[DFT (PBEsol)] HfZrTa2O8 (I-4) (remark: doubtful: the cell and its end members may not have kept one structure): alloy formation enthalpy from the I-42m parent compounds HfZr3O8 and HfTa3O8 = 10.19 meV atom⁻¹